DFT results

Crystal; Symmetry; System; Functional; Remark; Result
α-quartz silicon dioxide; -; P_O center, N↑ − N↓ equivalent to 1 μB at q = +2 and 2 μB at q = +1, higher-lying local minimum at q = +2; HISS; "it has rearranged away from the named sites; the spin is unsure; one vibration describes it poorly; such values missed their lab check"; "Huang–Rhys factor S for relaxation in charge state +2 from the geometry of charge state +1 56; ħΩ (charge +2, +2/+1 configuration coordinate) 43 meV; Huang–Rhys factor S for relaxation in charge state +1 from the geometry of charge state +2 170; ħΩ (charge +1, +2/+1 configuration coordinate) 16 meV; 0 K emission peak width (FWHM) for capture of a CBM electron by the +2 charge state 0.66 eV"
monoclinic hafnium dioxide; No. 14; C_O–H_i center, on O bonded to 3 Hf at 2.08 Å on average, magnetization 0 μB per cell at charge +1 and 1 μB per cell at charge 0; DD-r²SCAN; "it has rearranged away from the named sites; a lower electronic state was found; one charge is never the lowest (negative U); one vibration describes it poorly; such values missed their lab check"; "Huang–Rhys factor S for relaxation in charge state +1 from the geometry of charge state 0 32; ħΩ (charge +1, +1/0 configuration coordinate) 71 meV; ħΩ (charge 0, +1/0 configuration coordinate) 50 meV"
diamond cubic Si; Fd-3m; Sb on Si's site next to a vacancy of Si, net spin 1 μB at charge 0 and 0 μB at charge -1, in a metastable form at charge 0; HISS; "the spin is unsure; may be a broken-symmetry spin state; it has rearranged away from the named sites; a lower electronic state was found; one vibration describes it poorly; such values missed their lab check"; "Huang–Rhys factor S for relaxation in charge state 0 from the geometry of charge state -1 45; ħΩ (charge 0, 0/-1 configuration coordinate) 11 meV; Huang–Rhys factor S for relaxation in charge state -1 from the geometry of charge state 0 35; ħΩ (charge -1, 0/-1 configuration coordinate) 16 meV; PL FWHM (0 K, hole capture, initial charge -1) 0.05 eV"
beta-silicon nitride; No. 176; Se_N center, on N bonded to 3 Si at 1.74 Å on average, magnetization 1 μB per cell at charge -2 and 0 μB per cell at charge -3; HISS; "it has rearranged away from the named sites; one charge is never the lowest (negative U); one vibration describes it poorly; such values missed their lab check"; "Huang–Rhys factor S for relaxation in charge state -2 from the geometry of charge state -3 46; ħΩ (charge -2, -2/-3 configuration coordinate) 30 meV; Huang–Rhys factor S for relaxation in charge state -3 from the geometry of charge state -2 31; ħΩ (charge -3, -2/-3 configuration coordinate) 32 meV; PL FWHM (0 K, hole capture, initial charge -3) 0.47 eV"
alpha-aluminium oxide; -; Co_i center, net magnetization 0 μB (q = -1), 1 μB (q = -2); r²SCAN; "a lower electronic state was found; one vibration describes it poorly; one charge would lose its carrier to a band; from an extrapolated curve; such values missed their lab check"; Huang–Rhys factor S for relaxation in charge state -2 from the geometry of charge state -1 52
InGaZnO4; P2/m; Ga on Zn's site next to a vacancy of O, with its cations ordered, on the O site with 3 In + 1 Zn neighbours at a mean 2.12 Å, net spin 1 μB at charge +2 and 0 μB at charge +1, in a metastable form at charge +1; r²SCAN; "one charge is never the lowest (negative U); the pair isn't bound at some charges; one vibration describes it poorly; from an extrapolated curve; such values missed their lab check"; Huang–Rhys factor S for relaxation in charge state +1 from the geometry of charge state +2 32
wurtzite gallium(III) nitride; No. 186; Va_N–H_i center, net magnetization 0 μB (q = +2), 1 μB (q = +1); HISS; "one charge is never the lowest (negative U); one vibration describes it poorly; such values missed their lab check"; "Huang–Rhys factor S for relaxation in charge state +2 from the geometry of charge state +1 38; ħΩ (charge +2, +2/+1 configuration coordinate) 34 meV; ħΩ (charge +1, +2/+1 configuration coordinate) 43 meV; PL FWHM (0 K, hole capture, initial charge +1) 0.51 eV"